Formula; Space group; System; Method; Remark; Result
4H-SiC; No. 186; O_C-Be_Si; DFT-HSE06; -; binding energy (positive if they attract) (Be_Si(-2) + O_C(+2) → Be_Si–O_C(0)) 3.51 eV
polar orthorhombic HfO₂; No. 29; Zr_Hf-Ta_Hf; DFT-HSE06; -; "binding energy (positive if they attract) (Ta_Hf(+1) + Zr_Hf(0) → Ta_Hf–Zr_Hf(+1)) 0.01 eV; binding energy (positive if they attract) (Ta_Hf(0) + Zr_Hf(0) → Ta_Hf–Zr_Hf(0)) 0.01 eV; binding energy (positive if they attract) (Ta_Hf(-1) + Zr_Hf(0) → Ta_Hf–Zr_Hf(-1)) 0.02 eV"
ordered Hf₀.₅Zr₀.₅O₂; No. 7; Mg_Hf-Al_Hf, ordered alloy; DFT-r2SCAN; "the host may rearrange around Al_Hf–Mg_Hf(0); the host may rearrange around Mg_Hf(0)"; binding energy (positive if they attract) (Al_Hf(0) + Mg_Hf(0) → Al_Hf–Mg_Hf(0)) 1.44 eV
BN; F-43m; Mg on B's site next to O on N's site; DFT-r2SCAN; -; binding energy (positive if they attract) (Mg_B(-1) + O_N(+1) → Mg_B–O_N(0)) 1.88 eV
monoclinic ZrO₂; -; Sc_Zr-Ga_Zr; DFT-r2SCAN; the host may rearrange around Ga_Zr–Sc_Zr(0); binding energy (positive if they attract) (Ga_Zr(0) + Sc_Zr(0) → Ga_Zr–Sc_Zr(0)) 1.11 eV
low quartz (SiO₂); -; Naᵢ-Mg_Si; DFT-r2SCAN; -; "binding energy (positive if they attract) (Mg_Si(-1) + Na_i(+1) → Mg_Si–Na_i(0)) 1.43 eV; binding energy (positive if they attract) (Mg_Si(-2) + Na_i(+1) → Mg_Si–Na_i(-1)) 2.39 eV"
rutile SnO₂; No. 136; Ta_Sn-Al_Sn; DFT-HSE06; -; "binding energy (positive if they attract) (Al_Sn(0) + Ta_Sn(+1) → Al_Sn–Ta_Sn(+1)) 0.13 eV; binding energy (positive if they attract) (Al_Sn(-1) + Ta_Sn(+1) → Al_Sn–Ta_Sn(0)) 0.50 eV"
diamond-cubic Ge; Fd-3m; Bi on Ge's site next to Bi on Ge's site; DFT-r2SCAN; -; binding energy (positive if they attract) (Bi_Ge(+1) + Bi_Ge(+1) → Bi_Ge–Bi_Ge(+2)) -0.33 eV
InGaZnO₄; No. 10; V_O-Li_Zn, ordered alloy; DFT-HSE06; -; "binding energy (positive if they attract) (Fermi level at the valence band's top) 0.01 eV; binding energy (positive if they attract) (Fermi level at mid-gap) 0.80 eV; binding energy (positive if they attract) (Fermi level at the conduction band's bottom) 0.12 eV; binding energy (positive if they attract) (between neutral defects) 2.36 eV"
cuprite Cu₂O; -; V_Cu-Zn_Cu; DFT-HSE06; the host may rearrange around v_Cu(0); "binding energy (positive if they attract) (Fermi level at the valence band's top) 1.21 eV; binding energy (positive if they attract) (between neutral defects) 2.59 eV"
zircon (ZrSiO₄); -; N_O-F_O; DFT-r2SCAN; "F_O–N_O(+5) may not be converged; the host may rearrange around F_O–N_O(+5); the host may rearrange around N_O(+4)"; binding energy (positive if they attract) (F_O(+1) + N_O(+4) → F_O–N_O(+5)) -0.82 eV
wurtzite AlN; No. 186; Ti_Al-Sc_Al; PBE0; -; "binding energy (positive if they attract) (Sc_Al(0) + Ti_Al(+1) → Sc_Al–Ti_Al(+1)) 0.07 eV; binding energy (positive if they attract) (Sc_Al(0) + Ti_Al(0) → Sc_Al–Ti_Al(0)) 0.09 eV; binding energy (positive if they attract) (Sc_Al(0) + Ti_Al(-1) → Sc_Al–Ti_Al(-1)) 0.24 eV"